DFT results

Calculations on an O dangling bond (backed by one Si) with added CH3 near the interface of SiO2 on the polar faces of 4H-SiC (3.3 Å into the amorphous SiO2 from interface 1, the Si face, (0001), of 4H-SiC against SiO2) with hybrid DFT (HSE06) (remark: one site in one model; shallow levels aren't counted; a lower structure may be missing) yield an equilibrium charge state for E_F = E_VBM of 4H-SiC of 2 e and a stable defect charge in the n-type limit (E_F = E_CBM) of 4H-SiC of 0.00 e. Calculations on a substitutional silicon defect (Si_C) near the Al₂O₃-on-SiC interface (4H polytype, (0001) plane) (3.2 Å into the 4H-SiC from interface 2, the C face, (000-1), of 4H-SiC against Al2O3, at a site bonded to 4 Si) with hybrid DFT (HSE06) (remark: one site in one model; shallow levels aren't counted) yield an equilibrium charge state for E_F = E_VBM of 4H-SiC of 1 e and a stable defect charge in the n-type limit (E_F = E_CBM) of 4H-SiC of -2 e.